Relaxed structures from a DFT study of Co on Ga's site at the threading edge (a-type) dislocation in GaN (P63mc)

They can include metastable forms and reference structures, such as a clean host or a free molecule. Learned potentials proposed many of the starting structures, and made any amorphous part.

The defect in the dipole's cell (CoGa339N340, charge -2, net moment 2.9 μB), relaxed in r2SCAN:
680
Lattice="27.1054 0 -0.0001 1.511 27.6512 -0.0001 0 0 10.3674" pbc="T T T"
Ga 4.122 4.729 -0.001
Ga 7.87 4.745 0
Ga 19.523 7.011 0
Ga 22.719 7.034 0
Ga 16.336 7.072 -0.001
Ga 17.974 9.807 0.004
Ga 21.073 9.774 0.004
Ga 14.912 9.942 0.003
Ga 24.164 9.851 0.005
Ga 27.193 10.045 0.004
Ga 11.896 10.127 0.003
Ga 3.012 10.373 -0.001
Ga 8.969 10.412 -0.001
Ga 19.518 12.547 0.005
Ga 22.578 12.569 0.005
Ga 16.497 12.695 0.003
Ga 25.586 12.767 0.003
Ga 13.501 12.895 0.003
Ga 1.442 13.057 0.003
Ga 10.527 13.121 0.003
Ga 4.451 13.264 0.003
Ga 7.514 13.283 0.004
Ga 21.036 15.263 0.002
Ga 18.052 15.428 0.002
Ga 24.016 15.471 0.002
Ga 15.078 15.664 0.002
Ga 26.978 15.769 0.003
Ga 12.08 15.861 0.004
Ga 2.893 15.972 0.005
Ga 9.046 16.012 0.006
Ga 5.968 16.054 0.005
Ga 19.646 18.104 0.002
Ga 16.731 18.42 0.004
Ga 25.325 18.48 0.004
Ga 13.7 18.604 0.003
Ga 1.268 18.683 0.005
Ga 10.623 18.745 0.004
Ga 4.375 18.794 0.004
Ga 7.506 18.813 0.004
Ga 18.84 21.119 0.019
Ga 23.21 21.138 0
Ga 15.573 21.284 -0.001
Ga 2.653 21.487 -0.001
Ga 9.117 21.539 0
Ga 5.891 21.556 0
Ga 21.05 23.7 0.029
Ga 17.52 23.89 0.02
Ga 24.55 23.911 0.001
Ga 19.349 26.479 0
Ga 22.721 26.491 0.001
Ga 15.947 26.653 0.003
N 17.977 9.816 1.949
N 21.077 9.78 1.948
N 24.17 9.86 1.948
N 11.878 10.143 1.948
N 27.21 10.056 1.946
N 3.035 10.376 1.928
N 8.943 10.416 1.928
N 5.988 10.648 1.905
N 19.526 12.561 1.94
N 22.573 12.583 1.94
N 16.502 12.703 1.945
N 25.581 12.777 1.943
N 13.507 12.911 1.948
N 1.436 13.066 1.941
N 10.531 13.132 1.942
N 4.438 13.291 1.935
N 7.525 13.311 1.935
N 21.037 15.293 1.922
N 18.045 15.426 1.934
N 24.021 15.474 1.933
N 15.077 15.675 1.945
N 26.974 15.781 1.943
N 12.084 15.874 1.946
N 2.886 15.987 1.943
N 9.055 16.027 1.945
N 5.968 16.065 1.944
N 19.575 18.105 1.912
N 22.485 18.131 1.909
N 16.678 18.422 1.94
N 25.366 18.495 1.939
N 13.676 18.613 1.945
N 1.286 18.691 1.945
N 4.382 18.797 1.948
N 7.507 18.816 1.949
N 10.617 18.752 1.948
N 18.541 21.11 1.912
N 23.47 21.174 1.928
N 15.47 21.29 1.947
N 26.584 21.338 1.947
N 17.44 23.888 1.949
N 19.523 1.53 1.963
N 16.196 1.584 1.963
N 22.865 1.582 1.963
N 12.819 1.747 1.963
N 26.254 1.729 1.962
N 2.561 1.91 1.964
N 9.424 1.923 1.965
N 5.996 2.086 1.971
N 17.884 4.278 1.96
N 21.165 4.266 1.96
N 24.474 4.34 1.96
N 14.591 4.37 1.961
N 0.73 4.498 1.962
N 11.247 4.536 1.963
N 4.166 4.708 1.971
N 7.823 4.726 1.972
N 19.525 7.01 1.956
N 22.733 7.033 1.956
N 16.325 7.074 1.956
N 25.955 7.148 1.956
N 13.123 7.212 1.957
N 2.092 7.363 1.954
N 9.895 7.413 1.955
N 5.211 7.796 1.955
N 6.78 7.806 1.955
N 14.907 9.953 1.95
N 12.305 21.441 1.951
N 2.68 21.479 1.952
N 5.897 21.547 1.953
N 9.109 21.533 1.953
N 21.158 23.667 1.968
N 24.591 23.903 1.963
N 14.115 24.058 1.958
N 27.966 24.079 1.958
N 4.201 24.22 1.958
N 10.801 24.207 1.958
N 7.505 24.265 1.959
N 19.357 26.447 1.969
N 22.736 26.478 1.968
N 15.934 26.643 1.964
N 26.151 26.641 1.962
N 2.446 26.813 1.961
N 12.552 26.813 1.961
N 5.832 26.965 1.964
N 9.18 26.965 1.964
Ga 19.894 19.963 2.491
Ga 22.125 19.967 2.486
Ga 17.853 0.653 2.588
Ga 21.199 0.672 2.59
Ga 14.474 0.82 2.591
Ga 24.588 0.824 2.59
Ga 0.889 0.999 2.591
Ga 11.088 0.999 2.591
Ga 4.309 1.169 2.588
Ga 7.683 1.17 2.588
Ga 16.221 3.429 2.591
Ga 19.521 3.373 2.591
Ga 22.833 3.422 2.591
Ga 12.884 3.583 2.591
Ga 26.186 3.564 2.591
Ga 2.483 3.749 2.595
Ga 9.502 3.764 2.595
Ga 5.997 3.963 2.596
Ga 17.909 6.118 2.593
Ga 21.135 6.104 2.593
Ga 14.688 6.211 2.593
Ga 24.374 6.176 2.593
Ga 0.529 6.33 2.592
Ga 11.452 6.373 2.592
Ga 3.817 6.527 2.593
Ga 8.177 6.547 2.594
Ga 19.52 8.847 2.597
Ga 16.402 8.913 2.597
Ga 22.649 8.868 2.597
Ga 25.756 8.981 2.598
Ga 13.325 9.053 2.598
Ga 1.699 9.185 2.599
Ga 10.292 9.242 2.599
Ga 4.61 9.55 2.594
Ga 7.378 9.566 2.593
Ga 17.979 11.648 2.597
Ga 21.056 11.609 2.596
Ga 24.13 11.691 2.597
Ga 14.945 11.796 2.597
Ga 27.15 11.897 2.596
Ga 11.946 11.993 2.596
Ga 3.006 12.195 2.596
Ga 8.972 12.236 2.596
Ga 5.987 12.403 2.596
Ga 19.511 14.381 2.593
Ga 22.572 14.402 2.593
Ga 16.498 14.539 2.593
Ga 25.579 14.609 2.593
Ga 13.522 14.76 2.594
Ga 1.436 14.898 2.595
Ga 10.528 14.965 2.596
Ga 4.445 15.096 2.598
Ga 7.506 15.116 2.598
Ga 21.034 17.097 2.577
Ga 18.057 17.253 2.585
Ga 24.008 17.296 2.587
Ga 15.124 17.526 2.592
Ga 26.934 17.62 2.594
Ga 12.112 17.715 2.594
Ga 2.859 17.812 2.596
Ga 5.951 17.888 2.596
Ga 9.05 17.853 2.596
Ga 16.974 20.258 2.579
Ga 25.077 20.316 2.584
Ga 13.853 20.45 2.585
Ga 28.221 20.518 2.587
Ga 4.306 20.627 2.59
Ga 7.502 20.648 2.591
Ga 10.688 20.585 2.589
Co 19.172 22.918 2.578
Ga 22.915 22.953 2.578
Ga 15.762 23.12 2.576
Ga 26.324 23.158 2.582
Ga 2.564 23.311 2.586
Ga 12.43 23.276 2.585
Ga 5.865 23.383 2.588
Ga 9.143 23.37 2.588
Ga 21.051 25.519 2.583
Ga 17.599 25.684 2.584
Ga 24.479 25.732 2.585
Ga 14.209 25.889 2.585
Ga 27.888 25.911 2.588
Ga 10.839 26.049 2.587
Ga 4.169 26.062 2.588
Ga 7.507 26.11 2.588
N 17.914 6.125 4.547
N 21.129 6.113 4.547
N 14.712 6.214 4.546
N 24.349 6.183 4.545
N 0.447 6.325 4.542
N 11.536 6.363 4.543
N 3.561 6.491 4.523
N 8.439 6.51 4.523
N 19.517 8.842 4.541
N 16.404 8.905 4.541
N 22.643 8.863 4.541
N 13.342 9.04 4.54
N 25.741 8.97 4.539
N 1.661 9.168 4.535
N 10.334 9.221 4.536
N 4.539 9.538 4.506
N 7.453 9.554 4.506
N 17.968 11.63 4.536
N 21.056 11.595 4.536
N 24.139 11.674 4.535
N 14.938 11.78 4.539
N 27.156 11.882 4.536
N 11.942 11.974 4.54
N 3.003 12.191 4.528
N 8.978 12.231 4.529
N 5.988 12.368 4.517
N 19.499 14.348 4.525
N 22.587 14.37 4.524
N 16.493 14.524 4.533
N 25.589 14.596 4.532
N 13.515 14.741 4.539
N 1.443 14.886 4.535
N 10.521 14.953 4.537
N 4.452 15.079 4.532
N 7.499 15.099 4.533
N 21.037 17.014 4.494
N 18.082 17.243 4.516
N 23.99 17.288 4.516
N 15.144 17.51 4.538
N 26.921 17.607 4.536
N 12.116 17.701 4.541
N 2.856 17.801 4.539
N 9.046 17.842 4.541
N 5.947 17.88 4.54
N 20.243 19.857 4.544
N 21.813 19.869 4.538
N 17.128 20.244 4.544
N 24.939 20.3 4.542
N 13.898 20.442 4.546
N 28.18 20.515 4.546
N 4.294 20.628 4.546
N 7.5 20.649 4.546
N 10.699 20.583 4.546
N 5.863 23.395 4.55
N 17.85 0.693 4.556
N 21.2 0.699 4.558
N 14.474 0.847 4.555
N 24.587 0.852 4.554
N 0.887 1.028 4.555
N 11.089 1.024 4.555
N 4.313 1.202 4.559
N 7.678 1.201 4.559
N 19.521 3.395 4.552
N 22.83 3.443 4.552
N 16.221 3.451 4.552
N 12.893 3.6 4.553
N 26.177 3.585 4.552
N 2.468 3.765 4.559
N 9.518 3.777 4.559
N 5.997 4.026 4.572
N 19.221 22.946 4.626
N 22.875 22.957 4.561
N 15.781 23.124 4.554
N 26.305 23.166 4.552
N 2.558 23.325 4.55
N 12.436 23.286 4.551
N 9.143 23.38 4.55
N 21.041 25.579 4.565
N 17.606 25.736 4.556
N 24.474 25.755 4.555
N 14.209 25.914 4.552
N 27.885 25.937 4.553
N 4.171 26.087 4.554
N 7.506 26.129 4.553
N 10.835 26.072 4.554
Ga 4.885 7.711 5.089
Ga 7.111 7.725 5.09
Ga 19.522 1.545 5.18
Ga 16.193 1.603 5.18
Ga 22.86 1.599 5.181
Ga 12.825 1.761 5.181
Ga 26.247 1.751 5.181
Ga 2.556 1.932 5.181
Ga 9.431 1.94 5.181
Ga 5.997 2.118 5.178
Ga 17.884 4.286 5.181
Ga 21.162 4.276 5.181
Ga 14.596 4.378 5.179
Ga 24.465 4.351 5.18
Ga 0.71 4.506 5.177
Ga 11.267 4.538 5.177
Ga 4.122 4.729 5.183
Ga 7.87 4.745 5.183
Ga 19.523 7.011 5.184
Ga 22.719 7.034 5.183
Ga 16.336 7.072 5.183
Ga 25.91 7.145 5.181
Ga 13.169 7.205 5.18
Ga 1.946 7.35 5.181
Ga 10.045 7.396 5.182
Ga 17.974 9.807 5.188
Ga 21.074 9.773 5.188
Ga 14.912 9.942 5.187
Ga 24.164 9.851 5.188
Ga 27.194 10.045 5.187
Ga 11.896 10.127 5.187
Ga 3.012 10.373 5.183
Ga 8.969 10.412 5.183
Ga 5.99 10.571 5.172
Ga 19.518 12.546 5.188
Ga 22.578 12.568 5.189
Ga 16.497 12.695 5.187
Ga 25.586 12.767 5.187
Ga 13.502 12.895 5.187
Ga 1.442 13.057 5.186
Ga 10.527 13.121 5.187
Ga 4.451 13.264 5.187
Ga 7.514 13.283 5.187
Ga 21.036 15.262 5.185
Ga 18.052 15.428 5.185
Ga 24.016 15.471 5.185
Ga 15.079 15.665 5.186
Ga 26.977 15.769 5.186
Ga 12.08 15.862 5.188
Ga 2.893 15.973 5.189
Ga 9.046 16.012 5.189
Ga 5.968 16.054 5.189
Ga 19.645 18.103 5.177
Ga 22.412 18.118 5.179
Ga 16.733 18.422 5.184
Ga 25.324 18.481 5.187
Ga 13.702 18.605 5.187
Ga 1.268 18.683 5.188
Ga 10.624 18.745 5.188
Ga 4.375 18.794 5.188
Ga 7.506 18.813 5.188
Ga 18.857 21.135 5.18
Ga 23.206 21.14 5.176
Ga 15.579 21.286 5.175
Ga 26.497 21.333 5.18
Ga 12.34 21.445 5.182
Ga 2.652 21.487 5.183
Ga 9.118 21.539 5.184
Ga 5.891 21.556 5.184
Ga 21.01 23.686 5.183
Ga 17.554 23.881 5.179
Ga 24.542 23.911 5.182
Ga 14.153 24.069 5.178
Ga 27.947 24.098 5.181
Ga 4.197 24.241 5.181
Ga 10.812 24.223 5.181
Ga 7.507 24.282 5.182
Ga 19.35 26.479 5.175
Ga 22.718 26.487 5.178
Ga 15.949 26.65 5.179
Ga 26.138 26.662 5.181
Ga 2.442 26.839 5.181
Ga 12.56 26.831 5.18
Ga 5.835 26.991 5.18
Ga 9.179 26.988 5.18
N 19.523 1.529 7.146
N 16.196 1.584 7.147
N 22.861 1.576 7.147
N 12.821 1.744 7.146
N 26.252 1.727 7.146
N 2.56 1.909 7.148
N 9.425 1.922 7.149
N 17.884 4.277 7.143
N 21.165 4.265 7.143
N 24.473 4.338 7.144
N 14.59 4.37 7.145
N 0.729 4.497 7.146
N 11.247 4.534 7.147
N 19.525 7.01 7.139
N 22.733 7.032 7.139
N 16.325 7.074 7.14
N 25.955 7.147 7.14
N 13.123 7.212 7.141
N 2.092 7.363 7.138
N 9.895 7.412 7.139
N 5.211 7.796 7.138
N 6.78 7.806 7.139
N 17.977 9.816 7.133
N 21.077 9.78 7.132
N 24.17 9.86 7.132
N 14.907 9.954 7.134
N 11.878 10.143 7.132
N 27.21 10.056 7.13
N 3.035 10.376 7.112
N 8.943 10.416 7.112
N 5.988 10.648 7.089
N 19.525 12.561 7.124
N 22.572 12.583 7.123
N 16.502 12.704 7.128
N 25.581 12.776 7.126
N 13.508 12.912 7.131
N 1.436 13.066 7.125
N 10.532 13.133 7.126
N 4.438 13.291 7.118
N 7.526 13.311 7.119
N 21.036 15.293 7.106
N 18.045 15.427 7.118
N 24.021 15.472 7.117
N 15.08 15.68 7.129
N 26.974 15.781 7.127
N 12.085 15.875 7.13
N 2.886 15.987 7.127
N 9.056 16.028 7.128
N 5.969 16.065 7.128
N 19.571 18.105 7.092
N 22.486 18.126 7.091
N 16.688 18.432 7.122
N 25.365 18.495 7.123
N 13.68 18.615 7.129
N 1.285 18.692 7.128
N 4.382 18.797 7.132
N 7.508 18.817 7.133
N 10.62 18.752 7.132
N 18.581 21.144 7.12
N 23.468 21.171 7.107
N 15.484 21.293 7.126
N 26.582 21.338 7.13
N 12.311 21.442 7.134
N 2.679 21.479 7.135
N 5.898 21.547 7.137
N 9.111 21.533 7.137
N 24.567 23.898 7.147
N 14.131 24.058 7.14
N 27.96 24.078 7.142
N 4.2 24.22 7.142
N 10.806 24.206 7.142
N 7.507 24.265 7.143
N 19.354 26.454 7.149
N 15.94 26.633 7.145
N 26.146 26.636 7.146
N 2.445 26.812 7.145
N 12.555 26.811 7.145
N 5.832 26.965 7.147
N 9.181 26.964 7.147
N 5.996 2.085 7.155
N 4.166 4.707 7.155
N 7.823 4.726 7.155
N 21.048 23.637 7.171
N 17.504 23.88 7.156
N 22.722 26.461 7.15
Ga 19.908 19.936 7.683
Ga 22.136 19.958 7.672
Ga 17.853 0.66 7.773
Ga 21.195 0.666 7.773
Ga 14.475 0.818 7.774
Ga 24.586 0.821 7.774
Ga 0.889 0.998 7.775
Ga 11.089 0.998 7.775
Ga 4.309 1.169 7.772
Ga 7.683 1.169 7.772
Ga 16.22 3.429 7.775
Ga 19.521 3.373 7.775
Ga 22.831 3.419 7.775
Ga 12.885 3.582 7.775
Ga 26.185 3.563 7.775
Ga 2.483 3.748 7.778
Ga 9.503 3.764 7.778
Ga 5.997 3.963 7.779
Ga 17.909 6.117 7.777
Ga 21.135 6.103 7.777
Ga 14.688 6.211 7.776
Ga 24.374 6.175 7.776
Ga 0.528 6.33 7.776
Ga 11.452 6.372 7.775
Ga 3.817 6.526 7.777
Ga 8.178 6.547 7.778
Ga 19.52 8.846 7.78
Ga 16.402 8.913 7.781
Ga 22.649 8.867 7.781
Ga 25.756 8.98 7.782
Ga 13.325 9.053 7.781
Ga 1.699 9.185 7.783
Ga 10.293 9.242 7.782
Ga 4.61 9.55 7.777
Ga 7.378 9.566 7.776
Ga 17.979 11.648 7.781
Ga 21.056 11.609 7.78
Ga 24.13 11.691 7.781
Ga 14.945 11.797 7.78
Ga 27.15 11.896 7.779
Ga 11.946 11.994 7.779
Ga 3.006 12.195 7.78
Ga 8.973 12.237 7.78
Ga 5.987 12.403 7.78
Ga 19.51 14.38 7.777
Ga 22.572 14.401 7.777
Ga 16.499 14.539 7.777
Ga 25.58 14.608 7.777
Ga 13.524 14.763 7.778
Ga 1.436 14.898 7.779
Ga 10.529 14.966 7.779
Ga 4.445 15.096 7.782
Ga 7.506 15.117 7.782
Ga 21.034 17.095 7.76
Ga 18.056 17.251 7.772
Ga 24.01 17.293 7.771
Ga 15.13 17.53 7.776
Ga 26.934 17.62 7.777
Ga 12.115 17.716 7.778
Ga 2.859 17.812 7.78
Ga 5.951 17.889 7.78
Ga 9.051 17.854 7.779
Ga 16.978 20.262 7.769
Ga 25.078 20.315 7.769
Ga 13.859 20.452 7.769
Ga 28.22 20.518 7.771
Ga 4.306 20.628 7.774
Ga 7.503 20.649 7.775
Ga 10.692 20.586 7.773
Ga 19.157 22.909 7.778
Ga 22.906 22.933 7.77
Ga 15.763 23.115 7.765
Ga 26.317 23.156 7.765
Ga 2.562 23.311 7.77
Ga 12.435 23.276 7.768
Ga 5.865 23.383 7.772
Ga 9.145 23.37 7.772
Ga 21.037 25.534 7.772
Ga 17.601 25.708 7.774
Ga 24.474 25.728 7.772
Ga 14.21 25.889 7.771
Ga 27.886 25.91 7.772
Ga 10.84 26.049 7.771
Ga 4.168 26.061 7.772
Ga 7.507 26.11 7.772
N 17.849 0.693 9.741
N 21.2 0.7 9.739
N 14.474 0.847 9.737
N 24.587 0.852 9.737
N 0.887 1.028 9.739
N 11.089 1.024 9.739
N 4.313 1.202 9.743
N 7.678 1.201 9.743
N 19.521 3.394 9.736
N 22.83 3.444 9.735
N 16.221 3.45 9.736
N 12.893 3.6 9.736
N 26.177 3.585 9.735
N 2.468 3.765 9.742
N 9.518 3.777 9.743
N 17.914 6.125 9.731
N 21.129 6.113 9.73
N 14.712 6.214 9.729
N 24.349 6.183 9.729
N 0.447 6.325 9.726
N 11.536 6.363 9.726
N 3.561 6.491 9.707
N 8.439 6.51 9.707
N 19.517 8.842 9.725
N 16.404 8.905 9.725
N 22.643 8.863 9.724
N 13.342 9.04 9.724
N 25.741 8.97 9.722
N 1.661 9.168 9.718
N 10.334 9.221 9.72
N 4.539 9.538 9.689
N 7.453 9.554 9.69
N 17.969 11.631 9.72
N 21.056 11.595 9.719
N 24.139 11.674 9.719
N 14.939 11.78 9.722
N 27.156 11.882 9.72
N 11.942 11.974 9.723
N 3.003 12.191 9.711
N 8.978 12.231 9.712
N 5.988 12.368 9.7
N 19.499 14.349 9.708
N 22.587 14.371 9.708
N 16.493 14.524 9.716
N 25.589 14.596 9.716
N 13.515 14.741 9.723
N 1.443 14.886 9.718
N 10.52 14.952 9.721
N 4.452 15.079 9.716
N 7.498 15.099 9.717
N 21.037 17.015 9.677
N 18.083 17.244 9.701
N 23.99 17.287 9.7
N 15.143 17.509 9.72
N 26.921 17.606 9.72
N 12.115 17.701 9.724
N 2.856 17.801 9.723
N 9.046 17.842 9.724
N 5.947 17.88 9.723
N 20.245 19.858 9.725
N 21.817 19.869 9.722
N 17.116 20.241 9.719
N 24.94 20.299 9.725
N 13.895 20.442 9.728
N 28.18 20.515 9.729
N 4.294 20.628 9.73
N 7.5 20.649 9.73
N 10.698 20.582 9.73
N 22.883 22.953 9.735
N 15.77 23.119 9.729
N 26.307 23.166 9.733
N 2.558 23.325 9.734
N 12.434 23.286 9.733
N 5.863 23.395 9.733
N 9.143 23.38 9.733
N 21.039 25.582 9.745
N 17.605 25.739 9.738
N 24.474 25.755 9.739
N 14.208 25.913 9.736
N 27.886 25.937 9.736
N 4.171 26.087 9.737
N 7.506 26.13 9.737
N 10.835 26.072 9.737
N 5.997 4.026 9.755
N 19.211 22.94 9.751
Ga 4.885 7.711 10.273
Ga 7.111 7.725 10.273
Ga 19.522 1.545 10.365
Ga 16.193 1.603 10.365
Ga 22.86 1.6 10.365
Ga 12.825 1.762 10.365
Ga 26.248 1.751 10.365
Ga 2.556 1.932 10.365
Ga 9.431 1.941 10.365
Ga 5.997 2.118 10.362
Ga 17.884 4.286 10.365
Ga 21.162 4.276 10.365
Ga 14.596 4.378 10.363
Ga 24.465 4.351 10.364
Ga 0.71 4.506 10.361
Ga 11.267 4.539 10.361
Ga 25.91 7.145 10.365
Ga 13.169 7.205 10.364
Ga 1.946 7.35 10.365
Ga 10.044 7.396 10.365
Ga 5.99 10.571 10.356
Ga 22.412 18.118 10.365
Ga 26.498 21.333 10.365
Ga 12.338 21.444 10.366
Ga 14.146 24.069 10.366
Ga 27.949 24.098 10.365
Ga 4.197 24.241 10.365
Ga 10.81 24.223 10.365
Ga 7.507 24.282 10.365
Ga 26.14 26.663 10.366
Ga 2.442 26.84 10.365
Ga 12.559 26.832 10.365
Ga 5.835 26.991 10.364
Ga 9.179 26.988 10.364
